Calculated properties

potassium lutetium sulfide (KLuS2) (R-3m, No. 166); r2SCAN+SOC; directional harmonic mean hole mass ⟨1/m_h*⟩⁻¹ 0.542 m_e
Sn5SSe3Te (I4mm, No. 107); mBEEF (remark: doubtful: the gap is so narrow that the bands may be inverted); directional harmonic mean hole mass ⟨1/m_h*⟩⁻¹ 0.141 m_e
K2YAsO4 (P2/m, No. 10); DFT-r2SCAN; directional harmonic mean hole mass ⟨1/m_h*⟩⁻¹ 0.900 m_e; median optical excitation energy 6.552 eV
Mg3PbZn2S6 (P1, No. 1), on the lattice of Mg3HgZn2S6; DFT-r2SCAN; directional harmonic mean hole mass ⟨1/m_h*⟩⁻¹ 1.005 m_e
MnNiSe2O8 (P-3m1, No. 164); DFT-PBEsol (remark: not the ground state; doubtful); directional harmonic mean hole mass ⟨1/m_h*⟩⁻¹ 2.996 m_e
germanium diselenide (GeSe2) (I-42d, No. 122), +2.4% biaxial strain in the (001) plane; TASK; directional harmonic mean hole mass ⟨1/m_h*⟩⁻¹ 0.683 m_e
InAl3P2Sb2 (Cmm2, No. 35); SG4; directional harmonic mean hole mass ⟨1/m_h*⟩⁻¹ 0.321 m_e; isotropic shear modulus μ (Hill approximation) 30.62 GPa; isotropic Young's modulus in the Voigt–Reuss–Hill (VRH) scheme 79.33 GPa; Poisson's ratio from the Hill-averaged bulk and shear moduli 0.296; Vickers hardness predicted by an empirical model 4.623 GPa
C4Se6 (P21/c, No. 14), at 4 GPa; SG4 (remark: doubtful); directional harmonic mean hole mass ⟨1/m_h*⟩⁻¹ 0.690 m_e